When BaRuP (P4/nmm) is calculated with GAM, the energy of formation is -0.68 eV/atom.
When MnRhPtIn (F-43m) is calculated with HSE06, the energy of formation is -0.73 eV/atom.
When Mg2Hg2ZnSe5 (R3m) is calculated with PET-OMat-S (machine-learned potential), the energy of formation is -0.70 eV/atom.
When Ru3Al5 (P4mm) is calculated with PET-OMat-S (machine-learned potential), the energy of formation is -0.27 eV/atom.
When BaSrI3Cl (R3m) is calculated with HSE06, the energy of formation is -2.14 eV/atom.
We ran r2SCAN on ZrAg5O3 (P31m) and found that its energy of formation is -0.90 eV/atom.
When Nb5Pb (Cmmm) is calculated with PET-OMAD-S (machine-learned potential), the energy of formation is 0.08 eV/atom.
When HfW2TiO8 (Imm2) is calculated with LDA (remark: doubtful: it includes the strain energy of another functional's geometry), the energy of formation is -2.90 eV/atom.
We ran PBEsol on LaHgAsO (P4/nmm) and found that its energy of formation is -1.71 eV/atom.
When LaRhBN (P4/nmm) is calculated with r2SCAN+rVV10, the energy of formation is -1.28 eV/atom.
We ran r2SCAN on lanthanum(III) oxide (Pbcn) and found that its energy of formation is -3.63 eV/atom. Experiment gives La2O3 (A-type hexagonal, P-3m1) a formation enthalpy of -1793.7 kJ/mol, or -3.7181 eV/atom.
When La2AuGe (Amm2) is calculated with PET-OMat-S (machine-learned potential), the energy of formation is -0.83 eV/atom.